We ran r²SCAN with HSE06 band edges on the TaSi₂/4H-SiC(0001) interface (remark: this method failed its lab check) and found that its electron barrier is 1.62 eV and its hole barrier is 1.52 eV. In experiments on TaSi2 on SiC (6H), the Schottky barrier for electrons is 1.8 eV ((000-1) face, n-type, C-face, as-deposited contact). When LiYF₄(101) (scheelite type) with a Nb(110) overlayer is calculated with r²SCAN+rVV10 with HSE06 band edges, the electron barrier is 3.19 eV.